Simulation summary

Q: What does PET-OMAD-S (machine-learned potential) give for ordered TiSi0.5Ge0.5 [P2/m]?
A: The volume is 14.8 Å^3/atom.

Q: What does r2SCAN give for Ga3B4P7 [I-4m2]?
A: The a-axis length is 3.445 angstrom, the lattice constant c is 35.49 angstrom, the ρ_calc is 3.700 g/cm3, the average distance from each atom to its closest neighbor is 2.091 angstrom, the minimum distance from B to its nearest neighbors is 2.036 angstrom and the maximum distance from B to its first-shell neighbors is 2.045 angstrom.

Q: What does DD-r2SCANH give for ordered Cs0.4Li0.6H [C2/m]?
A: The calculated Eg^dir is 5.432 eV.

Task: estimate the PBEsol result for CdIn4P4Se [R3m].
Answer: frequency of the lowest Γ-point optical mode (negative values denote imaginary frequencies) 31.57 cm^-1, κL (⊥ c, 300 K) 14.73 W/mK and orientation-averaged phonon thermal conductivity at 300 K for isotopically pure material 12.89 W/mK